First-principles data

crystal	space group	theory	remark	result
Ti₆Si₂P	P-62m	r²SCAN	metallic, and in good metals electrons carry most of the heat	electronic thermal conductivity LσT at 300 K (Wiedemann–Franz) 25 W/(m·K); K/G 1.64; vl 7.88 km/s; shear sound velocity 4.57 km/s; average elastic wave velocity vm 5.07 km/s; Debye temperature (ΘD) 608 K; minimal lattice thermal conductivity (k_min) 1.5 W/(m·K)
Nb₂P₄O₁₅	P-1	r2SCAN shifted to the HSE06 gap	-	index of refraction at 7° to the b-axis for a wavelength of 589 nm 1.67; n (λ = 589 nm, E at 17° to c) 1.72; 589 nm refractive index along an indicatrix axis inclined at 15° to a 1.73